Computed values

compound & symmetry & system & method & remark & surface energy γ [J/m2] \\
\hline
rhombohedral Sr2AuN & R3m & (11-20) surface plane, 7.6 Å thin film & vdW-DF3-opt2 & doubtful: it includes the strain energy of another functional's geometry & 0.7 \\